DFT results

* Cu substituting for Mo at the coincidence interface of tetragonal MoSi$_2$(110) with Ta-terminated WC-type TaN(0001), one solute per 0.71 nm² of interface, lattice-matched at 4:9 surface cells with a 0.1° twist, mismatch strain of 2.8% and 2.5% taken up by TaN: DFT-r2SCAN (remark: not checked against measurements; an idealized interface, with no sites tried inside the TaN) segregation energy from a substitutional site in bulk MoSi2 (negative if bound) (most stable site) -2.41 eV
* Mn on Mo sites at the (211) twin boundary in C11b MoSi$_2$, Γ = 1/0.85 atoms/nm²: DFT-PBEsol (remark: not checked against measurements) segregation energy from a substitutional site in bulk MoSi2 (negative if bound) (most stable site) -0.41 eV
* P substituting for Mo at the coincidence interface of tetragonal MoSi2(110) with N-terminated TiN(111), one solute atom per 0.71 nm², matched at 4:9 surface cells, rotated by 0.1°, TiN strained by 0.9% and 0.6%: DFT-r2SCAN (remark: not checked against measurements; an idealized interface, with no sites tried inside the TiN; the solute relaxes over 1 Å off that site) segregation energy from a substitutional site in bulk MoSi2 (negative if bound) (most stable site) -5.41 eV
* S substituted for Si at the coincidence heterointerface between (110)-oriented tetragonal MoSi$_2$ and (0001)-oriented β-Si$_3$N$_4$, solute occupying the most compressed Si site, one per 0.53 nm², surface cells matched 3:1, rotated by 29.9°, Si$_3$N$_4$ strained 3.1% and 2.8%: DFT-r2SCAN (remark: not checked against measurements; an idealized interface, with no sites tried inside the Si3N4) segregation energy from a substitutional site in bulk MoSi2 (negative if bound) -0.82 eV